With HSE06, we obtain for orthorhombic Sc₃BC₃ (#63) a theoretical energy gap of 0.0 eV. With HSE06, we obtain for C10H7N3 (P-1) a theoretical energy gap of 3.5 eV.